DFT results

Compound & Space group & Theory & Bandwidth of hyperbolic dispersion [eV] & Average interband ε₂ between 800 and 2500 nm \\
\hline
Fe$_{3}$Sn & Pmmn & DFT (r2SCAN) & 0.00 & 33 \\
MgPd$_{2}$Al$_{9}$ & I4$_{1}$/amd & DFT (r2SCAN) & 0.00 & 83 \\
Y$_{3}$Mg$_{2}$Pt$_{3}$ & P6$_{3}$/mcm & DFT (r2SCAN) & 0.00 & 44 \\
Ba$_{2}$Au$_{3}$Ga & Pmm2 & DFT (r2SCAN) & 0.00 & 30 \\